formula  symmetry  system  theory  remark  surface energy [J/m²]  observed
CdHgS2  R3m  (11-20) surface, 4.1 Å film  PET-OMat-S (machine-learned potential)  -  0.20  -
RbLiO  P63/mmc  (11-20) surface, 5.1 Å film  MACE-MPA-0 (machine-learned potential)  -  0.35  -
In2GaAl2As5  R3m  (11-20) surface, 4.1 Å film  DFT (PBEsol)  -  0.53  -
WSn2  No. 180  (0001) face, slab thickness = 10.0 Å  DFT (PBEsol)  doubtful: it includes the strain energy of another functional's geometry  1.15  -
C1b MnPtSb  -  (110) face, slab thickness = 6.6 Å  DFT (LDA)  -  1.44  -
In2GaAs3  I-4m2  (100) surface, 8.4 Å film  PET-OMat-S (machine-learned potential)  -  0.46  -
HfTiSi2  No. 11  (010) face, slab thickness = 7.4 Å  DFT (PBE)  -  1.84  -
Mn2CoNi  P4/mmm  (110) surface, 8.1 Å film  PW91  doubtful: it includes the strain energy of another functional's geometry  2.37  -
Hg2ZnSTe2  No. 44  (010) face, slab thickness = 6.6 Å  SevenNet-0 (machine-learned potential)  -  0.15  -
nickel monoboride (NiB)  No. 63  (001) face, slab thickness = 7.5 Å  DFT (PBE)  -  2.52  -
AgGaSeTe  No. 9  (010) face, slab thickness = 8.6 Å  DFT (PBEsol)  -  0.32  -
orthorhombic barium hydride  -  (100) face, slab thickness = 16.6 Å  SCAN  doubtful: it includes the strain energy of another functional's geometry  0.44  -
AuCuSn2  No. 187  (11-20) face, slab thickness = 4.3 Å  DFT (PBE)  -  0.61  -
zinc-blende mercuric sulfide  -  (110) face, slab thickness = 12.5 Å  DFT (PBE)  doubtful: it includes the strain energy of another functional's geometry  0.17  -
titanium (Ti)  No. 191  (0001) face, slab thickness = 12.1 Å  PET-OMat-S (machine-learned potential)  -  1.76  Ti (P63/mmc): mean surface energy 1.7 J/m²
HfZrO4  Pmmn  (100) surface, 8.9 Å film  MACE-MPA-0 (machine-learned potential)  -  1.31  -
hydrophilite (calcium chloride)  -  (010) face, slab thickness = 12.8 Å  MACE-MPA-0+D3(BJ) (machine-learned potential)  -  0.39  -
hafnium mononitride (HfN)  No. 194  (10-10) face, slab thickness = 8.1 Å  DFT (PBEsol)  -  2.44  -
HfZrTiN3  No. 44  (010) face, slab thickness = 4.4 Å  DFT (PBEsol)  -  1.61  -
BaCaZr2O6  No. 44  (100) face, slab thickness = 11.8 Å  DFT (PBE)  doubtful: the cells may differ in a second way, such as a distortion that only some of them made, so their differences needn't come from the stated change  0.92  -
Bi3SbS2Te4  No. 8  (010) face, slab thickness = 8.5 Å  DFT (PBEsol)  doubtful: it includes the strain energy of another functional's geometry  0.43  -
silver metagermanate (Ag2GeO3)  No. 59  (100) face, slab thickness = 6.1 Å  DFT (PBEsol)  -  0.62  -
cubic strontium disilicide  -  (001) face, slab thickness = 8.1 Å  PET-OMAD-S+D3(BJ) (machine-learned potential)  -  1.15  -
Co2NiSi6  No. 139  (100) face, slab thickness = 3.8 Å  r²SCAN+rVV10  doubtful: it includes the strain energy of another functional's geometry  1.95  -
K2PbSiTe4  No. 12  (010) face, slab thickness = 10.5 Å  PET-MAD-S 1.6 (machine-learned potential)  -  0.02  -
titania(B)  No. 12  (110) face, slab thickness = 3.6 Å  DFT (r2SCAN)  -  0.67  TiO2 (rutile, P42/mnm): mean surface energy 2.2 J/m² (anhydrous surface)
Al2AsSb  P3m1  (11-20) surface, 8.4 Å film  DFT (PBE)  -  0.47  -
Ga2AlN3  No. 156  (11-20) face, slab thickness = 9.5 Å  MACE-MPA-0 (machine-learned potential)  -  1.73  -
MgZnO2  R-3m  (11-20) surface, 4.6 Å film  PET-OMat-S (machine-learned potential)  -  1.79  -
tungsten diphosphide (WP2)  No. 12  (110) face, slab thickness = 8.7 Å  DFT (PBEsol)  -  1.60  -
SnGe2Se3  No. 8  (010) face, slab thickness = 6.0 Å  PET-OMat-S (machine-learned potential)  -  0.32  -
Zn3STe2  Cm  (010) surface, 6.3 Å film  DFT (PBE)  -  0.27  -